First-principles data

Compound  Symmetry  Case  Functional  Remark  Orbital MR (B ⊥ I, Bλ = 100 T nm, three-axis average) [%]  Orbital MR (B ⊥ I, Bλ = 1000 T nm, three-axis average) [%]  Orbital magnetoresistance with field parallel to current (average of three axes, B times mean free path = 100 T nm) [%]  Orbital magnetoresistance with field parallel to current (average of three axes, B times mean free path = 1000 T nm) [%]
α-Bi$_2$Rh  -  r2SCAN cell and atomic positions, with c > a > b  r2SCAN with spin–orbit coupling + Boltzmann transport with a constant mean free path  not checked against measurements; its Fermi surface is small, so slight doping could change this greatly  5.1  190  1.3  17
CsCl-type AlRh  -  after r2SCAN structural relaxation  LAK + Boltzmann transport with a constant mean free path  not checked against measurements  0.67  26  0.077  1.6
orthorhombic BaPd  Cmcm  DFT-r2SCAN optimised structure, a$_0$ < c$_0$ < b$_0$  r2SCAN with spin–orbit coupling + Boltzmann transport with a constant mean free path  not checked against measurements  5.8  150  1.5  21
hexagonal Hg$_2$Na  P6/mmm  after r2SCAN structural relaxation  r2SCAN + Boltzmann transport with a constant mean free path  not checked against measurements; the lattice has imaginary phonons at 295 K in one or more functionals  1.0  27  0.33  7.7